DFT results

We ran r²SCAN on NiAs-type NiSb(10-11) surface (top layer Ni, then Sb and, on the other side, top layer Sb, then Ni) and found that its mean E_surf is 1.10 J m-2 and its mean tensile surface stress averaged over in-plane directions is 0.5 N/m.
We ran r²SCAN on Zr5MnSb3(10-11) surface in P-62m, hexagonal (top layer Zr, then Sb and, on the other side, top layer Zr, then Mn) and found that its mean E_surf is 1.39 J m-2 and its mean tensile surface stress averaged over in-plane directions is 1.7 N/m.
When Cs2Cu3SnF12(0001) surface in R-3m, rhombohedral (top layer Cs, then 3 F and, on the other side, top layer 3 F, then 3 Cu) is calculated with r²SCAN, the mean E_surf is 0.20 J m-2, the bulk CBM minus lowest unoccupied surface-state energy is 0.28 eV and the mean tensile surface stress averaged over in-plane directions is 0.1 N/m.
We ran r²SCAN on the (001) surface of Al4SiO8 in C2/m (ending in O over Al and, on the other side, ending in O over Si) and found that its mean E_surf is 1.18 J m-2 and its mean tensile surface stress averaged over in-plane directions is 1.1 N/m.
When the (001) surface of La3Ni2B2N3 in I4/mmm (ending in LaN over LaN and B and, on the other side, ending in LaN over B) is calculated with r²SCAN, the mean E_surf is 0.94 J m-2 and the mean tensile surface stress averaged over in-plane directions is 3.2 N/m.
We ran r²SCAN on 4H-BaRuO3(10-11) surface in P63/mmc, hexagonal (top layer 2 O, then Ru and, on the other side, top layer Ru, then O) and found that its mean E_surf is 1.20 J m-2 and its mean tensile surface stress averaged over in-plane directions is 0.7 N/m.
When the (10-11) surface of Hf5NiSn3 in P63/mcm (ending in Sn over Hf and, on the other side, ending in Hf2Ni over Sn) is calculated with r²SCAN, the mean E_surf is 1.67 J m-2 and the mean tensile surface stress averaged over in-plane directions is 2.7 N/m.
We ran r²SCAN on Zn2SnGeAs4(101) surface in I-4, tetragonal (top layer half a plane of Zn, then As) and found that its mean E_surf is 0.81 J m-2 and its mean tensile surface stress averaged over in-plane directions is 0.8 N/m.
When Pr5GeSi2(110) surface in I4/mcm, tetragonal (top layer 2 Pr, then Pr2Ge2 and, on the other side, top layer Si, then Pr4Si2) is calculated with r²SCAN, the mean E_surf is 1.13 J m-2 and the mean tensile surface stress averaged over in-plane directions is 0.8 N/m.
We ran r²SCAN on Nb5Bi(010) surface in Cmmm, orthorhombic (top layer Nb, then Nb and Nb and, on the other side, top layer NbBi, then Nb) and found that its mean E_surf is 1.50 J m-2 and its mean tensile surface stress averaged over in-plane directions is 2.3 N/m.
We ran r²SCAN on AgMn3Cr8S16(10-14) surface in R3m, rhombohedral (top layer Mn (out of AgMn), then 4 S and 4 Cr and, on the other side, top layer Ag (out of AgMn), then 4 S and Cr4S4) and found that its mean E_surf is 0.76 J m-2 and its mean tensile surface stress averaged over in-plane directions is 0.0 N/m.
We ran r²SCAN on TmMnGe(10-10) surface in P-62m, hexagonal (top layer Mn, then TmMnGe and, on the other side, top layer Ge, then Tm) and found that its mean E_surf is 1.51 J m-2 and its mean tensile surface stress averaged over in-plane directions is 0.8 N/m.